Computed values

[DD-PBE0 on HSE06 geometries] baddeleyite (ZrO2), oxygen monovacancy adjacent to scandium replacing zirconium, charge +2, spin 1/2, on the O site with 3 Zr at a mean 2.09 Å, about C1 symmetry, nucleus: Zr with 7 O at 2.04 to 2.28 Å, 4.66 Å from the atom with the most spin (remark: the isotropic part lacks core polarization): ⁹¹Zr dipolar hyperfine term T (A∥ = a_iso + 2T) = -1.26 MHz